{"compound": "Sc3NiRh", "space_group": "#11", "method": "r²SCAN", "C_abs/V of a small sphere in water (400–700 nm) [μm²/μm³]": 16, "C_abs/V of a small sphere in water (700–1350 nm) [μm²/μm³]": 5.7}
{"compound": "Fr2NbOCl5", "space_group": "#107", "method": "r²SCAN+rVV10", "electron effective mass for density of states calculations [m_0]": 2.6, "effective density of states for electrons at T = 300 K [per cm³]": 1e+20, "gap to the next-higher conduction band [eV]": 1.50, "hole effective mass [m_0]": 3.2, "valence band DOS mass [m_0]": 5.8, "hole effective density of states (Nv) at 300 K [per cm³]": 3.5e+20}
{"compound": "Y6RhBi2", "space_group": "#189", "method": "r²SCAN+rVV10", "volume per atom [Å³/atom]": 27.9}
{"compound": "K2BePo2", "space_group": "Ibam", "method": "r²SCAN+rVV10", "average Bader volume of K [Å³]": 23.7, "average Bader volume of Be [Å³]": 4.2, "average Bader volume of Po [Å³]": 61.2}
{"compound": "Rb2Sr2TeO6", "space_group": "C2/m", "method": "r²SCAN", "principal EFG component Vzz at the Rb site [×10²¹ V/m²]": -10.6, "quadrupole asymmetry parameter for rubidium": 0.22, "Rb quadrupolar coupling constant CQ (absolute value) [MHz]": 34.4, "highest NQR transition frequency for Rb [MHz]": 17.3, "principal EFG component Vzz at the Sr site [×10²¹ V/m²]": 11.0, "quadrupole asymmetry parameter for strontium": 0.27}
{"compound": "Ti4CuSnC2", "space_group": "#187", "method": "r²SCAN", "formation energy from the elements [eV atom⁻¹]": -0.62}
{"compound": "Cu3Mn3O8", "space_group": "P4332", "method": "r²SCAN+U", "nearest-neighbour bond length d(Mn–O) [Å]": 1.92, "nearest-neighbour bond length d(Cu–O) [Å]": 1.97}
{"compound": "C15H6BrF4N", "space_group": "#2", "method": "r²SCAN+rVV10", "electron effective mass for density of states calculations [m_0]": 5.6, "effective density of states for electrons at T = 300 K [per cm³]": 3.3e+20, "gap to the next-higher conduction band [eV]": 0.18, "hole effective mass [m_0]": 3.2, "valence band DOS mass [m_0]": 6.0, "hole effective density of states (Nv) at 300 K [per cm³]": 3.7e+20}